Simulation summary

In₄K (space group I4/mmm), Hf at the K position (Hf_K), 1/5 substitution; GGA-PBE; ⟨dNN⟩ (dopant site, 16-fold coordination): 3.910 Å; relative change in volume per atom: -0.635 %
Bi₂K (space group I4₁/amd), Zr at the K position (Zr_K), 1-in-8 doping, with +3.6% equibiaxial strain parallel to (001); GGA-PBEsol; ⟨dNN⟩ (dopant site, 16-fold coordination): 3.935 Å; relative change in volume per atom: -3.853 %